Computed values

At the LAK on r²SCAN geometries level, a Ga atom (bonded to 5 O; 2.65 Å from the defect) at interstitial H (charge -1; as a hydroxyl; nearest metals Zn at 2.2 Å, Ga at 2.5 Å, Ga at 2.7 Å, In at 2.8 Å and Ga at 3.0 Å) in amorphous In-Ga-Zn oxide (In:Ga:Zn = 1:3:2) (remark: such values missed their lab check; a learned potential made the glass; it may ionize in a larger cell; metals trap two of the electrons, and in HSE06 such forms are almost never as stable as charge +1; includes a lasting rearrangement of the glass) shows a quadrupole coupling C_Q of ⁷¹Ga of 22.9 MHz.
According to ωB97M-V//r²SCAN+rVV10, HF adsorbed on fluorinated MgO(111), with 13.1 bridging F per nm² (1.09 intact molecules per nm²) (remark: not checked against measurements) has an adsorption energy (negative if bound) of -0.13 eV.
At the r²SCAN+rVV10//rev-vdW-DF2 level, the surface reaction cyclo[CH<sub>2</sub>CH<sub>2</sub>CH<sub>2</sub>CH<sub>2</sub>CH<sub>2</sub>CH<sub>2</sub>CH<sub>2</sub>CH<sub>2</sub>]* → cyclo[CH<sub>2</sub>CH<sub>2</sub>CH<sub>2</sub>CH<sub>2</sub>CH<sub>2</sub>CH<sub>2</sub>CH<sub>2</sub>CH]* + H* on a θ-CuAl<sub>2</sub>(001) surface terminated by Al (remark: the same calculation in rev-vdW-DF2 missed its lab check) shows an activation barrier from the adsorbed reactant of 1.40 eV and an energy of the transition state relative to the gas-phase reactant of 0.87 eV.
At the HSE06 on r²SCAN geometries level, a Zn atom (neighbours O at 1.95, 1.98, 1.99 and 2.00 Å; nearest metal Zn at 2.77 Å; 3.06 Å from the defect) at interstitial H (charge 0; as H on metal; nearest metals Zn at 1.7 Å, Zn at 1.7 Å, Zn at 2.5 Å, Zn at 2.9 Å and Zn at 3.0 Å) in amorphous In-Zn oxide (In:Zn = 1:5) (remark: a learned potential made the glass; the structure isn't a minimum in HSE06; this form is never the stable one in HSE06) shows a net s spin on the atom (in its PAW sphere) of -0.001 electrons, a net p spin on the atom (in its PAW sphere) of -0.002 electrons and a net d spin on the atom (in its PAW sphere) of 0.003 electrons.
At the r²SCAN + Boltzmann transport with a constant relaxation time level, LuNi2 Laves phase in Fd-3m (r2SCAN structure) (remark: this method missed its lab check on Hall coefficients for a constant mean free path) shows an ordinary weak-field Hall coefficient at 295 K (negative if electron-like) of 2.90 ×10⁻¹⁰ m³/C.
At the BEEF-vdW on rev-vdW-DF2 geometries level, an ordered monolayer of the amine C8H19N (R-NH2 → RNH2*, R = octyl) on adsorbate-free W(110) surface (packing density 4.72 molecules/nm², 1 per supercell) (remark: this kind of calculation missed its lab check; such changes were mostly too negative) shows a change in work function on coating of -2.89 eV.
According to r²SCAN on r²SCAN+rVV10 geometries, one CO2 molecule in methylated silica glass (SiCOH) with three Si atoms for every two methyl groups (simulation cell Si<sub>27</sub>C<sub>18</sub>O<sub>45</sub>H<sub>54</sub>) (energetically preferred site in one glass model, centered 2.6 Å from the nearest atom of the unperturbed network, closest approach O–H at 2.51 Å) (remark: not checked against measurements; the glass is a bond-switching model) has a solution energy (from the free gas, negative if bound) of -0.05 eV.
At the r²SCAN+rVV10//rev-vdW-DF2 level, the reaction CH2CCHCCH* → CHCCHCCH* + H* on Al-terminated RuAl(100) (remark: the same calculation in rev-vdW-DF2 missed its lab check) shows an activation barrier from the adsorbed reactant of 1.21 eV and an energy of the transition state relative to the gas-phase reactant of -2.05 eV.
At the scalar-relativistic ωB97M-V level, an isolated system of one neutral tellurium atom and one neutral osmium atom (lowest electronic state found, head-on collision, vs. center-of-mass energy) (remark: not checked against measurements; lacks spin-orbit coupling, which matters here) shows a distance of closest approach (at 1 eV) of 1.959 Å, a distance of closest approach (at 3 eV) of 1.887 Å, a distance of closest approach (at 10 eV) of 1.733 Å, a distance of closest approach (at 30 eV) of 1.528 Å and a distance of closest approach (at 100 eV) of 1.264 Å.
At the B2GP-PLYP-D3(BJ)//ωB97X-D3(BJ) level, the gas-phase dissociative electron attachment e⁻ + GeH3(SMe) → GeH3⁻ + SMe (remark: not checked against measurements) shows a thermochemical threshold energy at 0 K of 1.62 eV.
At the HISS level, an O vacancy with added N near the interface of amorphous SiO2 on amorphous InGaZnO4 (0.8 Å into the amorphous InGaZnO4 from interface 1) (remark: one site in one model; the glass itself may hold the carrier; the same calculation in HSE06 missed its lab check) shows a transition level above valence band of amorphous InGaZnO4 (0/-1) of 2.79 eV.
According to DFT-LDA, monoclinic (P21/c) Hf0.5Zr0.5O2 with Ge on 6.25% of the cation sites (clamped to the polar phase's (001) plane at +3% biaxial strain, in its own lowest orientation, one quasi-random Hf15Zr15Ge2O64 cell) (remark: not checked against measurements) has a shortest edge of the pseudocubic cell of 5.017 Å, a middle edge of the pseudocubic cell of 5.126 Å and a longest edge of the pseudocubic cell of 5.371 Å.
According to optB88-vdW//rev-vdW-DF2, CH3N(CH3)CH2CH adsorbed on Ni/Si-terminated NiSi(010) (axes b < a < c) (remark: the same calculation in rev-vdW-DF2 missed its lab check) has a formation energy (against CH4(g), NH3(g) and H2(g)) of 2.39 eV.
At the rev-vdW-DF2 level, the oxygen adatom on the (110) face of molybdenum with a pre-existing C5H5 adlayer of 1.7 rings per nm² (surface cell area 1.75 nm²) shows a shortest bond from adsorbate O to surface Mo of 2.04 Å.
At the transition-state theory on ωB97M-V//r²SCAN+rVV10 level, the reaction O-H* + HfCp(NMe2)3 → O-Hf(C5H5)(NMe2)2* + HNMe2 (HfCp(NMe2)3 = (cyclopentadienyl)tris(dimethylamido)hafnium) at a full inhibitor layer of 3-hexyne (bound by hexyne + H* → C6H11*; 2.5 per nm²) on amorphous HfO<sub>2</sub> with 6.7 OH per 100 Å² of surface (cell footprint 1.19 nm², gas pressure set to 10 Pa) (remark: not checked against measurements; a surface atom is drawn up, over an unknown barrier; an unconfirmed saddle; one patch of a glass that a learned potential made; with estimated vibrations) shows a Arrhenius activation energy of the reaction from the adsorbed state (250 °C) of 2.12 eV, a log10 of the rate constant of the reaction from the adsorbed state in s⁻¹ (250 °C) of -12.3, a log10 of the reverse rate constant in s⁻¹ (250 °C) of 5.4 and a log10 of the reaction probability per collision (250 °C) of -24.0.
At the HSE06-D3(BJ)//r²SCAN+rVV10 level, gaseous InF2I (remark: only r2SCAN+rVV10 has a lab check's verdict) shows a dimerisation energy (per dimer, negative if bound) of -1.96 eV.
According to RPBE//rev-vdW-DF2, NH adsorbed on Si/Ti-terminated C54-TiSi2(131) (axes a < b < c) (remark: the same calculation in rev-vdW-DF2 missed its lab check) has a formation energy (against NH3(g) and H2(g)) of -0.79 eV.
At the LAK on r²SCAN geometries level, a Ga atom (bonded to 4 O at 1.80 to 1.91 Å) (the lower in coupling of 2 such) in amorphous In-Ga-Zn oxide (In:Ga:Zn = 2:1:1) (defect-free, quenched sample 1) (remark: such values missed their lab check; a learned potential made the glass) shows a quadrupole coupling C_Q of ⁷¹Ga of 16.3 MHz.
At the r²SCAN+rVV10 level, EtNH2 adsorbed on Si(100)-(2×1), with one Cl on each dimer atom (coverage 0.85 per nm², intact) shows a deformation energy of the surface of 1.60 eV, a deformation energy of the adsorbate of 0.06 eV, an interaction energy of the deformed adsorbate and surface of -2.14 eV and a nonlocal dispersion term of the adsorption energy of -0.34 eV.
At the r²SCAN+rVV10 level, Mo(CO)6 adsorbed on a full inhibitor layer of acetylacetone (enol) (bound by Hacac + OH* → C5H7O2* + H2O; 3.6 per nm²), less one molecule per cell, on amorphous Al<sub>2</sub>O<sub>3</sub> with 7.2 OH per 100 Å² of surface (1.11 nm² supercell) (remark: not checked against measurements; one patch of a glass that a learned potential made; the slab has a lower form) shows a molecular adsorption energy (negative if bound) of -0.50 eV.
At the DFT (PBEsol) level, the band of the scissor of NH2 bonded to Si (2 modes per cell) at the reacting site after the step N-H* + HfCp(NMe2)3 → N-Hf(C5H5)(NMe2)2* + HNMe2 on β-Si<sub>3</sub>N<sub>4</sub>(0001) with NH<sub>2</sub> and NH coverages of 6.0 and 6.0 nm⁻² (cell area 1.5 nm²) (remark: such values missed their lab check in r2SCAN+rVV10; the product may have lower forms) shows a harmonic wavenumber (intensity-weighted mean) of 1454 cm-1.
According to r²SCAN on r²SCAN+rVV10 geometries, a surface O atom (bonded to 3 Ti, and to Al of the adsorbate; level with the adsorbate-free surface's top heavy atom) beside intact adsorbed AlMe3 on TiN(111) with a complete O monolayer at the would-be N positions and 1/3 ML of H bound to O (areal coverage of 1.08 per square nanometer) (remark: an idealized termination) has a Bader charge of O (ground state) of -1.42 e and a Bader charge of O (with the core hole, counting its charge) of -0.90 e.
At the HISS level, V_O with 2 added H near the a-Al<sub>2</sub>O<sub>3</sub>/a-InGa<sub>3</sub>Zn<sub>2</sub>O<sub>8</sub> interface (1.2 Å into the a-Al<sub>2</sub>O<sub>3</sub> from interface 1) (remark: one site in one model; one charge is only metastable; the glass itself may hold the carrier; includes a wider rearrangement of the stack; the same calculation in HSE06 missed its lab check) shows a transition level above valence band of amorphous InGa3Zn2O8 (+2/0) of 4.26 eV.
At the PBE0-D3(BJ)/SMD//B3LYP-D4 level, the aqueous cleavage of the Si-O bond of SiF3-OB(OH)3⁻ (a cluster model of borosilicate glass) by HF with H3O⁺ (associative reaction path, 1 M etchant as a preformed complex, 3 added explicit waters) (remark: this method missed its lab check; in ωB97M-V/SMD it lies below a neighboring minimum, so is no barrier from that side) shows a Gibbs energy of the second transition state relative to the separated reactants (H transfer, 25 °C) of -26.8 kJ/mol.
According to r2SCAN meta-GGA, an O vacancy with added H near the interface of Al2O3 on GaN(0001) (Al<sub>2</sub>O<sub>3</sub>/GaN interface #1 (Ga-polar, (0001)), 0.8 Å on the amorphous Al<sub>2</sub>O<sub>3</sub> side) (remark: one site in one model; this method missed its lab check) has a Ga-H bond length (charge state +1) of 1.643 Å, a harmonic Ga-H stretch wavenumber (charge state +1) of 1606 cm-1, an anharmonic Ga-H stretch wavenumber (charge state +1) of 1569 cm-1, a harmonic Ga-D stretch wavenumber (charge state +1) of 1144 cm-1 and an anharmonic Ga-D stretch wavenumber (charge state +1) of 1125 cm-1.
At the scalar-relativistic Hartree-Fock level, an isolated system of one neutral chromium atom and one neutral osmium atom (most stable electronic state found, E = 0 for the dissociated atoms) (remark: not checked against measurements; lacks spin-orbit coupling, which matters here) shows an interaction energy (1 Å apart) of 135.7 eV, an interaction energy (1.1 Å apart) of 82.81 eV, an interaction energy (1.2 Å apart) of 51.10 eV, an interaction energy (1.3 Å apart) of 32.10 eV, an interaction energy (1.4 Å apart) of 20.63 eV and an interaction energy (1.5 Å apart) of 14.02 eV.
According to r²SCAN ΔSCF, a substitutional vanadium impurity at the Zr site in monoclinic zirconium dioxide (charge +1, atom: Zr with 7 O at 2.04 to 2.34 Å, 3.9 Å from the defect) (remark: such values missed their lab check, which had only other elements) has a core-level Zr 3d binding-energy shift (relative to the perfect crystal) of 0.39 eV, an initial-state part of the Zr 3d shift (relative to the perfect crystal) of 0.41 eV and a final-state (screening) part of the Zr 3d shift (relative to the perfect crystal) of -0.02 eV.
At the B2GP-PLYP-D3(BJ)//ωB97X-D3(BJ) level, dissociative electron ionisation of an isolated IrH(CO)<sub>3</sub> molecule giving neutral Ir(CO)<sub>3</sub>, H⁺ and 2 outgoing electrons (remark: not checked against measurements) shows a thermochemical threshold energy at 0 K of 16.88 eV.
At the PBEsol ΔSCF on r²SCAN geometries level, an O atom (bonded to 1 Ti at 1.98 Å and 2 Zr at 2.08 to 2.17 Å; 0.9 Å from the defect's centre; 2.0 Å into the monoclinic ZrO2(010) from the electrode's outer plane) at an O vacancy (2.0 Å into the monoclinic ZrO2(010) from the electrode's outer plane) in a stack of monoclinic ZrO2(010) between TiN(001) electrodes with 5.5 more O per nm² (remark: atoms' shifts narrowly missed their lab check; one small model of the interface; includes a wider rearrangement of the stack; atoms move off their sites; the defect has rebonded away from its first site; the shift's zero is unsure by a few tenths of an eV) shows a core-level O 1s binding-energy shift (relative to the mean line 3 to 5.5 Å from the metal in the monoclinic ZrO2(010) without the defect) of -0.23 eV, an initial-state part of the O 1s shift (relative to the mean line 3 to 5.5 Å from the metal in the monoclinic ZrO2(010) without the defect) of 0.09 eV and a final-state (screening) part of the O 1s shift (relative to the mean line 3 to 5.5 Å from the metal in the monoclinic ZrO2(010) without the defect) of -0.32 eV.
According to detailed balance with unit sticking on r²SCAN+rVV10//rev-vdW-DF2, CH<sub>3</sub>Br(ads) on Mo<sub>3</sub>Si(110) with Si termination (remark: the same calculation in rev-vdW-DF2 missed its lab check on binding energies) has a log10 of the desorption rate constant in s⁻¹ (200 °C) of 9.0, a log10 of the desorption rate constant in s⁻¹ (300 °C) of 10.0 and a log10 of the desorption rate constant in s⁻¹ (400 °C) of 10.7.
At the HSE06 on r²SCAN+rVV10 geometries level, zincblende Al<sub>0.75</sub>Sc<sub>0.25</sub>N with 16.7% La cation substitution (zero stress, one Al<sub>28</sub>Sc<sub>12</sub>La<sub>8</sub>N<sub>48</sub> special quasirandom structure (SQS)) (remark: not checked against measurements) shows a highest filled level relative to the wurtzite phase's (aligned at the anions) of -0.15 eV and a lowest empty level relative to the wurtzite phase's (aligned at the anions) of -0.14 eV.
According to transition-state theory on optB88-vdW//r²SCAN+rVV10, the reaction [C6H13S]* + Ru(tmm)(CO)3 → [C6H13S]Ru(tmm)(CO)2* + CO (Ru(tmm)(CO)3 = tricarbonyl(trimethylenemethane)ruthenium) at a full inhibitor layer of hexanethiol (bound by HexSH → C6H13S* + ½ H2; 6.1 per nm²) on Cu(111) (clean surface) (cell footprint 1.48 nm², gas pressure set to 10 Pa) (remark: not checked against measurements; a structure isn't fully relaxed; from a constrained structure, not a true saddle; its electronic state is in doubt; with estimated vibrations) has a log10 of the rate constant of the reaction from the adsorbed state in s⁻¹ (250 °C) of -79.8.